{"compound": "Cs2BiAuBr6", "space_group": "No. 225", "method": "r2SCAN", "ρ_calc [g cm⁻³]": 5.27, "E_compound − E_competing phases [meV/atom]": 74, "cohesive energy per atom [eV atom⁻¹]": 2.69}
{"compound": "K2TiS3", "space_group": "Cmcm", "method": "r2SCAN+rVV10", "negative of the reaction energy for O2 uptake [eV per molecule]": 5.40, "first-step gravimetric O2 capacity [%]": 15.6}
{"compound": "PtC2O2Cl2", "space_group": "No. 63", "system": "gap: HSE06, wavelength: 589, thickness: 500", "method": "an independent-particle absorption spectrum (r2SCAN+D4, shifted to HSE06's gap)", "Abbe's number": 20.7}
{"compound": "Rb2LiYF6", "space_group": "No. 225", "method": "DD-r2SCANH with spin-orbit coupling", "smallest vertical gap relative to the band gap E_g, both from DD-r2SCANH [eV]": 0.00}
{"compound": "Be3NbN3", "space_group": "P-6m2", "method": "r2SCAN", "mean atomic volume [A^3/atom]": 7.9}
{"compound": "Ag2S", "space_group": "No. 90", "method": "r2SCAN+D4", "ρ_calc [g cm⁻³]": 6.55, "E_compound − E_competing phases [meV/atom]": 28, "measured": "Ag2S (acanthite, P21/c): density = 7.3 g/cm³ (specific gravity)"}
{"compound": "LiNiVO4", "space_group": "No. 74", "method": "PBE", "ρ_calc [g cm⁻³]": 4.29, "E_compound − E_competing phases [meV/atom]": 42, "cohesive energy per atom [eV atom⁻¹]": 5.37, "measured": "LiNiVO4 (spinel, Fd-3m): density = 4.328 g/cm³ (X-ray density)"}
{"compound": "CeIrPtB2", "space_group": "Fdd2", "method": "PBE", "theoretical electronic band gap [eV]": 0.00}
{"compound": "BeO", "space_group": "No. 36", "method": "r2SCAN", "ΔE_f [eV atom⁻¹]": -2.97, "measured": "BeO (P63mc): formation enthalpy = -143.1 kcal/mol (298 K)"}
{"compound": "LaZnIn", "space_group": "No. 194", "method": "r2SCAN", "incompressibility [GPa]": 59}
{"compound": "CaCl2-type PtO2", "method": "PBE", "net magnetic moment μ [μ_B/atom]": 0.00}
{"compound": "TlHgF2", "space_group": "P-1", "method": "r2SCAN+rVV10", "shear modulus [GPa]": 10.1, "Young's modulus [GPa]": 27.4}